DFT results

We ran r²SCAN on Cu2Ag2Al [I4/mmm] and found that its out-of-plane (c-axis) ρλ product is 12.80 10⁻¹⁶ Ω m².
We ran r²SCAN on Zn2LaPtGa [I4mm] and found that its out-of-plane (c-axis) ρλ product is 13.59 10⁻¹⁶ Ω m².
When BaZn2GaGe [I-4m2] (on the lattice of BaAu2GaGe) is calculated with GGA-PBEsol, the out-of-plane (c-axis) ρλ product is 20.27 10⁻¹⁶ Ω m².
We ran r²SCAN on ScNb2Zn [P4/mmm] and found that its out-of-plane (c-axis) ρλ product is 13.83 10⁻¹⁶ Ω m².
When BaZn3 [P4/mmm] is calculated with r²SCAN, the out-of-plane (c-axis) ρλ product is 23.74 10⁻¹⁶ Ω m².
When MoSiB4 [P6/mmm] (on the lattice of MoAlB4) is calculated with r²SCAN, the out-of-plane (c-axis) ρλ product is 7.957 10⁻¹⁶ Ω m².
We ran r²SCAN on Ru3Ge2 [P-3m1] and found that its out-of-plane (c-axis) ρλ product is 7.538 10⁻¹⁶ Ω m².
We ran GGA-PBEsol on SrLa2InN [P4/mmm] and found that its out-of-plane (c-axis) ρλ product is 25.08 10⁻¹⁶ Ω m², its ν (Hill average) is 0.233, its polycrystalline longitudinal sound velocity is 4.311 km/s, its aggregate shear-wave velocity VS is 2.542 km/s and its Debye temperature from elastic constants is 281.0 K.
We ran r²SCAN on Ti2PtNiAl2 [P-6m2] and found that its out-of-plane (c-axis) ρλ product is 4.604 10⁻¹⁶ Ω m².
We ran r²SCAN on VNb4 [R-3m] and found that its out-of-plane (c-axis) ρλ product is 4.772 10⁻¹⁶ Ω m².
When Ga2NAs [P3m1] (+0.5% biaxial strain in the (0001) plane) is calculated with GGA-PBEsol, the out-of-plane (c-axis) ρλ product is 83.95 10⁻¹⁶ Ω m², the energy relative to the unstrained structure is 0.489 meV/atom and the mean in-plane stress σ∥ (positive = tensile) is 0.961 GPa.
When AlB2-type YB2 [P6/mmm] is calculated with GGA-PBEsol, the out-of-plane (c-axis) ρλ product is 14.24 10⁻¹⁶ Ω m².
When Mo4Al [I4/m] is calculated with r²SCAN, the out-of-plane (c-axis) ρλ product is 13.26 10⁻¹⁶ Ω m².
We ran r²SCAN on AgIn3 [P4/mmm] and found that its out-of-plane (c-axis) ρλ product is 12.51 10⁻¹⁶ Ω m².
We ran r²SCAN on Zr2AgSi [P4/mmm] (on the lattice of Zr2AgAl) and found that its out-of-plane (c-axis) ρλ product is 31.20 10⁻¹⁶ Ω m².
We ran r²SCAN on NbSe2 [P63/mmc] and found that its out-of-plane (c-axis) ρλ product is 54.21 10⁻¹⁶ Ω m².